DFT results

C5H4N2O3Te2 in P-1, triclinic | HSE06+D3(BJ) (remark: doubtful) | reciprocal of the direction-averaged inverse hole effective mass 2.066 m₀
Ho2CN2O2 in P-3m1, at 20 GPa | HSE (remark: doubtful: the cells may be in different spin or electronic states, so their differences needn't come from the stated change) | reciprocal of the direction-averaged inverse hole effective mass 2.597 m₀ | largest on-site spin moment 3.928 Bohr magnetons
C10H8I2N2Ni in C2/c, monoclinic | TASK (remark: doubtful) | reciprocal of the direction-averaged inverse hole effective mass 5.766 m₀
LiClF6 in R-3 | LDA (remark: doubtful: it relaxed to a cell whose proportions differ from the given one's by over 8%) | reciprocal of the direction-averaged inverse hole effective mass 3.259 m₀
Ca2NbN3 in C2/c, -3% biaxial strain in the (010) plane, other dimensions held | r²SCAN | reciprocal of the direction-averaged inverse hole effective mass 1.597 m₀ | strain-induced change in total energy 19.84 meV atom⁻¹ | mean biaxial stress (tension positive) -6.820 GPa
Al4SnSb2Se in I-42m, on the lattice of Ga4SnSb2Se | SCAN | reciprocal of the direction-averaged inverse hole effective mass 0.280 m₀
C4H9N5 in C2/c, monoclinic, -1.5% isotropic strain within the (001) plane | r²SCAN (remark: doubtful) | reciprocal of the direction-averaged inverse hole effective mass 3.525 m₀
C8H6Se2 in P2_1/c, monoclinic, pressure: 1 GPa | LDA | reciprocal of the direction-averaged inverse hole effective mass 1.797 m₀
α-N in Pa-3, cubic | LDA (remark: doubtful) | reciprocal of the direction-averaged inverse hole effective mass 5.896 m₀
Cu2InGaS4 in I-42m, at 3 GPa | GGA-PBEsol | reciprocal of the direction-averaged inverse hole effective mass 0.240 m₀
C16H22N2O4S in P1, at 2 GPa | PBEsol+D3 | reciprocal of the direction-averaged inverse hole effective mass 1.108 m₀
CsHgGaF6 in P312, trigonal | GGA-PBEsol (remark: doubtful: two programs disagree under PBEsol) | reciprocal of the direction-averaged inverse hole effective mass 8.669 m₀
SnCd3S4 in Pm, monoclinic | mBJ | reciprocal of the direction-averaged inverse hole effective mass 1.064 m₀ | median energy of optical transitions 5.910 eV
Rb2SeCl4Br2 in I4/mmm, on the lattice of Rb2SCl4Br2 | optPBE-vdW | reciprocal of the direction-averaged inverse hole effective mass 1.607 m₀
As2S2Se in R-3m, rhombohedral, -0.75% isotropic strain within the (0001) plane | r²SCAN | reciprocal of the direction-averaged inverse hole effective mass 0.530 m₀
K3NbSe2Te2 in Fmm2 | optB88-vdW | reciprocal of the direction-averaged inverse hole effective mass 0.731 m₀
CsAgZnSe2 in Cmme | GGA-PBEsol | reciprocal of the direction-averaged inverse hole effective mass 0.767 m₀ | Voigt–Reuss–Hill shear modulus 9.11 GPa | aggregate Young's modulus Y (VRH) 23.86 GPa | Poisson's ratio (Hill) 0.309 | longitudinal sound speed in the polycrystalline material 2.452 km/s
C6H4ClN3 in P-1, at 0.5 GPa | r²SCAN+rVV10 (remark: doubtful) | reciprocal of the direction-averaged inverse hole effective mass 4.060 m₀
Cu4InGaAl2S8 in Amm2, orthorhombic, ε_[100] = +2%, uniaxial | GLLB-SC | reciprocal of the direction-averaged inverse hole effective mass 0.585 m₀
Sr4ZnCdSi4O2S12 in P-4, tetragonal | r²SCAN (remark: doubtful) | reciprocal of the direction-averaged inverse hole effective mass 1.322 m₀
Cu2CdSiTe4 in Ama2, +4.5% shear strain between [100] and [010] | GGA-PBEsol (remark: doubtful: the gap is so narrow that the bands may be inverted) | reciprocal of the direction-averaged inverse hole effective mass 0.109 m₀
tetragonal KNbO3 | r²SCAN (remark: doubtful) | reciprocal of the direction-averaged inverse hole effective mass 1.494 m₀
BaCaBiBr in R-3m, rhombohedral, uniaxially strained by -4.5% along [1-100], zero transverse strain | LDA (VWN) | reciprocal of the direction-averaged inverse hole effective mass 1.124 m₀
Cd2Mg4S5Se in P3m1, trigonal, +4.5% shear deformation between [11-20] and [0001] | r²SCAN | reciprocal of the direction-averaged inverse hole effective mass 0.507 m₀ | strain-induced change in total energy 2.522 meV atom⁻¹ | shear stress τ 0.741 GPa